distrontium nitride (space group R3̄m), on the lattice of Ca2N by r2SCAN meta-GGA => near-Fermi-level density of states (DOS, window half-width ≈ 0.2 eV) 0.324 states/eV per atom, mean Fermi velocity ⟨v_F⟩ 4.516 10⁵ m/s
Cr₄PtPd₂Ni₃ (space group P4mm) by MACE-MPA-0 (machine-learned potential) (remark: not the ground state) => volume per atom 13.1 Å^3/atom
LiBaYICl₅ (space group P1) by DFT-LDA (remark: doubtful) => directionally averaged hole effective mass (harmonic mean) 3.917 m0
Sr2TaNO3 (space group Immm), at 6 GPa by GGA-PBEsol => volume per atom 14.0 Å^3/atom